Calculated properties

Crystal	Space group	System	Method	Remark	Result
W(C2H4) adsorbed on W(110)	-	-	rev-vdW-DF2	-	intra-adsorbate W–H bond length 2.10 angstrom
isolated neutral H–Na atom pair	-	lowest-energy state found, zero impact parameter, as a function of c.m. collision energy	scalar-relativistic LDA	not checked against measurements	classical turning point at 1 eV 1.148 angstrom; classical turning point at 3 eV 1.022 angstrom; classical turning point at 10 eV 0.775 angstrom; classical turning point at 30 eV 0.516 angstrom; classical turning point at 100 eV 0.3235 angstrom; classical turning point at 300 eV 0.1961 angstrom
polar o-phase (Pca21) Hf0.5Zr0.5O2 (011) film with 8 layers of metal ions and vacuum on both sides	-	polar axis along c, alternating Hf and Zr planes, 4 H2O adsorbed on each surface and 1 H⁺ transferred from the positive to the negative surface per 37 Å² cell	one-shot HSE06 on r2SCAN+rVV10 orbitals and geometries	not checked against measurements; rough, as the bare film leaves this phase	energy change per cell on H2O uptake, relative to the bare film (negative if favourable) -7.324 eV
gas-phase dissociative electron attachment e⁻ + GaH2Me → GaH2⁻ + CH3	-	-	ωB97M-V//ωB97X-D3(BJ)	not checked against measurements	thermochemical reaction threshold ΔE(0 K) 2.04 eV
amorphous InGaZnO4 with a low mass density of 4.75 g cm⁻³	-	O atom (bonded to 2 In and 1 Ga; 2.79 Å from the defect) at an O vacancy (charge 0; the missing O was bonded to 3 In and 1 Ga; nearest metals In at 2.0 Å, Ga at 2.0 Å, In at 2.2 Å, In at 2.5 Å and Zn at 3.5 Å)	r2SCAN	such values missed their lab check; a learned potential made the glass; the sign means little, as η is near 1	C_Q(¹⁷O) 3.49 MHz; asymmetry ηQ of the quadrupole coupling tensor 0.92
Co-doped m-Hf0.5Zr0.5O2 (P21/c), 6.25 cat% Co, with 3.12% compensating O vacancies	-	relaxed lattice parameters and positions (zero stress), one Hf15Zr15Co2O62 SQS, no configurational averaging	r2SCAN+rVV10	-	mean Born effective charge on Co atoms 2.23 e; mean Born effective charge on Hf atoms 5.14 e; mean Born effective charge on Zr atoms 5.22 e; mean Born effective charge on O atoms -2.58 e
amorphous Si3N4 with 4.3 NH2 and 4.3 NH per 100 Å² of surface	-	reaction Ru(tmm)(CO)3 → Ru(tmm)(CO)2* + CO (Ru(tmm)(CO)3 = tricarbonyl(trimethylenemethane)ruthenium) at a full inhibitor layer of trichloro(propyl)silane (bound by Si(nPr)Cl3 + H* → SiC3H7Cl2* + HCl; 2.6 per nm²), cell footprint 1.16 nm²	HSE06-D3(BJ)//r2SCAN+rVV10	not checked against measurements; a higher saddle may lie on the way; from a constrained structure, not a true saddle; its edge-sharing tetrahedra may be unusually reactive; one patch of a glass that a learned potential made; the slab has a lower form	transition-state energy relative to the separated reactants 1.89 eV; barrier height measured from the adsorbed state 2.53 eV; inhibitor-induced shift in transition-state energy (inhibited minus uninhibited surface, each at its best site) 1.05 eV
removal of NiPr2 from gaseous GeH3(NiPr2) to leave GeH3	-	-	r2SCAN-D4//ωB97X-D3(BJ)	not checked against measurements	bond dissociation energy D_0 2.62 eV
C	Fd-3m	under a constant hydrostatic pressure of 8 GPa, in tension along [100], other stresses relaxed, stress and strain counted from the hydrostatic state	r2SCAN	-	volumetric strain at a tensile strain of 30% 32.4 %; volumetric strain at a tensile strain of 32.5% 36.0 %; volumetric strain at a tensile strain of 35% 39.7 %; volumetric strain at a tensile strain of 37.5% 43.5 %; volumetric strain at a tensile strain of 40% 47.5 %; volumetric strain at a tensile strain of 42.5% 51.0 %
Nb	Im-3m, cubic	vanadium substitutional	RPBE + defect scattering theory	it's magnetic in only some functionals	specific residual resistivity (dilute limit) 0.283 μΩ cm per at.%
dissociation step cyclo[C(CH2CH3)(SiCl)CHCHCHCH]_ads → CpEt_ads + SiCl_ads on the CoSi2(111) slab terminated by Si	-	-	r2SCAN+rVV10//rev-vdW-DF2	not checked against measurements	reaction energy E_rxn, non-interacting separate adsorbates -0.51 eV
Al2O3-covered, arsenic-terminated In0.5Ga0.5As(001)	-	As atom (bonded to 1 Al at 2.44 Å, 1 As at 2.49 Å, 1 Ga at 2.59 Å and 1 In at 2.70 Å; 4.8 Å from the defect's centre; 1.1 Å into the In0.5Ga0.5As from the interface) at a regular As-As bond with added H (charge +1; 1.4 Å into the In0.5Ga0.5As from the interface) in a stack	PBEsol ΔSCF on HSE06 geometries	atoms' shifts narrowly missed their lab check; one small model of the interface; the alloy is an ordered stand-in	change in the same atom's As 3d binding energy on introducing the defect 0.95 eV; As 3d chemical shift due to initial-state effects, relative to the same atom in the defect-free system 0.91 eV; final-state relaxation contribution to the As 3d BE shift vs. the same atom with no defect 0.04 eV
silicon (100)-(2×1) with a single hydrogen on each dimer atom, after 3.4 H per nm² are replaced by chlorine	-	reaction H(surface) + HCl(g) → Cl(surface) + H2(g), simulation cell with a 1.18 nm² cross-section parallel to the surface	r2SCAN+rVV10	this method missed its lab check on metals	mean reaction energy between zero coverage and this coverage -0.84 eV; mean energy of reaction for raising the coverage from 1.7 per nm² to this value -0.83 eV
aqueous conversion of [Bi(C6H5N3)(OH)(H2O)6]²⁺ (distorted dodecahedral, singlet, ligand bound by 1 ring N, protonated at ring N) to [Bi(C6H5N3)(OH)(H2O)4]²⁺ (pentagonal pyramidal, singlet, ligand bound by 1 ring N, protonated at ring N)	-	balanced by liquid water; ligand, in any protonation state: benzotriazole	ωB97M-V/SMD//B3LYP-D4 with no outer waters	not checked against measurements	standard Gibbs energy change at 25 °C -21.2 kJ/mol
Hf(OEt)4 adsorbed on bare Cu(111)	-	coverage 0.67 per nm², intact	vdW-DF2	the same calculation in r2SCAN+rVV10 missed its lab check; counts from the monomer, though the vapour can be largely dimers	binding energy to the surface (negative if bound) -0.80 eV
aqueous Si-Ge oxidation by CH3CO3H (SiGe cluster model: Si(OH)3-GeH3)	-	3 additional explicit water molecules, 1 M etchant, single-step oxidation, alternative to the lowest pathway found	PBE0-D3(BJ)/SMD//B3LYP-D4	this method missed its lab check; ωB97M-V's barriers for Ge and SiGe are far above those from measured etch rates	effective activation Gibbs energy at 25 °C (maximum rise above the lowest preceding minimum, reactants included) 83.1 kJ/mol